When the etch step (*O)2SiF2 + CHF3(g) → (*O)SiF3 + *OCHF2 (CHF3 breaking the Si-O back bond; once the site has reacted with 1 HF) on a-SiO2 (4.1 OH/nm²) (at the Si that starts bonded to F at 1.57, F at 1.58, O at 1.60 and O at 1.61 Å, whose 1.61 Å bond breaks, 1.45 nm² cell) is calculated with transition-state theory on HSE06-D3(BJ)//r2SCAN+rVV10 (remark: r2SCAN+rVV10 missed its lab check on barriers; one patch of a glass that a learned potential made; one site of one small amorphous model; the saddle may be that of another motion; the surface is metastable, as it has a lower form), the log10 of the rate of passage through the TS in s⁻¹ per free site from the gas-phase reactant at 1 Torr and 25 °C is -37.4, the log10 of the rate of passage through the TS in s⁻¹ per free site from the gas-phase reactant at 1 Torr and 250 °C is -20.8, the log10 of the rate of passage through the TS in s⁻¹ per free site from the gas-phase reactant at 1 Torr and 600 °C is -11.7, the log10 of the elementary-step rate constant in s⁻¹ from the adsorbed state at T = 25 °C is -31.8, the log10 of the elementary-step rate constant in s⁻¹ from the adsorbed state at T = 250 °C is -13.2 and the log10 of the elementary-step rate constant in s⁻¹ from the adsorbed state at T = 600 °C is -3.3.
When the reaction SiHCl3(g) → SiHCl2* + Cl* (dissociative adsorption; SiHCl2 goes to the Ge atom and Cl to the Si atom) at neighbouring atoms of two dimers in one row (bare Si and bare Ge) on 2×1-reconstructed Si(001), otherwise H-terminated (2.36 nm² cell) is calculated with transition-state theory on rev-vdW-DF2//r2SCAN+rVV10 (remark: r2SCAN+rVV10 missed its lab check on barriers), the log rate (base 10, s⁻¹ per free site) with the gas at 1 Torr as the initial state, at 400 °C is 3.2, the log rate (base 10, s⁻¹ per free site) with the gas at 1 Torr as the initial state, at 600 °C is 2.9, the log rate (base 10, s⁻¹ per free site) with the gas at 1 Torr as the initial state, at 800 °C is 2.7, the log rate (base 10, s⁻¹ per free site) with the gas at 1 Torr as the initial state, at 1000 °C is 2.6, the log10 k_ads→TS (k in s⁻¹) at 400 °C is 11.3 and the log10 k_ads→TS (k in s⁻¹) at 600 °C is 11.5.
We ran transition-state theory on HSE06-D3(BJ)//r2SCAN+rVV10 with a ωB97M-V cluster correction on the etch step (*Ge)2(*GeH)GeH + H2(g) → (*Ge)(*GeH)GeH2 + *GeH (H2 breaking the Ge-Ge back bond) on H-terminated Ge(100)-(2×1) (one H per dimer atom) (1.28 nm² cell) (remark: r2SCAN+rVV10 missed its lab check on barriers) and found that its log10 of the rate of passage through the TS in s⁻¹ per free site from the gas-phase reactant at 1 Torr and 25 °C is -42.7, its log10 of the rate of passage through the TS in s⁻¹ per free site from the gas-phase reactant at 1 Torr and 250 °C is -22.0 and its log10 of the rate of passage through the TS in s⁻¹ per free site from the gas-phase reactant at 1 Torr and 600 °C is -11.0.
We ran transition-state theory on rev-vdW-DF2//r2SCAN+rVV10 on the etch step (*Si)2Si(OH)2 + H2O(g) → (*Si)Si(OH)3 + *SiH (H2O breaking the Si-Si back bond; once the site has reacted with 1 H2O) on Si(100)-(2×1):H with one H on each dimer atom (1.18 nm² cell) (remark: r2SCAN+rVV10 missed its lab check on barriers) and found that its lg(r/s⁻¹) per free surface site at 25 °C, starting from the gas at a pressure of 1 Torr is -13.9, its lg(r/s⁻¹) per free surface site at 250 °C, starting from the gas at a pressure of 1 Torr is -7.3, its lg(r/s⁻¹) per free surface site at 600 °C, starting from the gas at a pressure of 1 Torr is -3.7, its log10 k_ads→TS (s⁻¹) at 25 °C, adsorbed state as reactant is -10.2, its log10 k_ads→TS (s⁻¹) at 250 °C, adsorbed state as reactant is -0.9 and its log10 k_ads→TS (s⁻¹) at 600 °C, adsorbed state as reactant is 4.1.
When the reaction N-Ti(NMe2)3* + NH3 → N-Ti(NH2)(NMe2)2* + HNMe2 (co-reactant's ligand exchange; following N-H* + Ti(NMe2)4 → N-Ti(NMe2)3* + HNMe2; the grafted Ti is bonded to one NH of the surface) on β-Si3N4(0001) surface with 6.0 NH2/nm² and 6.0 NH/nm² (1.50 nm² cell) is calculated with transition-state theory on ωB97M-V//r2SCAN+rVV10 with a CCSD(T) cluster correction (remark: r2SCAN+rVV10 missed its lab check on barriers), the log rate (base 10, s⁻¹ per free site) with the gas at 1 Torr as the initial state, at 100 °C is -4.8, the log rate (base 10, s⁻¹ per free site) with the gas at 1 Torr as the initial state, at 200 °C is -3.3, the log rate (base 10, s⁻¹ per free site) with the gas at 1 Torr as the initial state, at 300 °C is -2.3, the log rate (base 10, s⁻¹ per free site) with the gas at 1 Torr as the initial state, at 400 °C is -1.5, the log10 k_ads→TS (k in s⁻¹) at 100 °C is 2.0 and the log10 k_ads→TS (k in s⁻¹) at 200 °C is 4.3.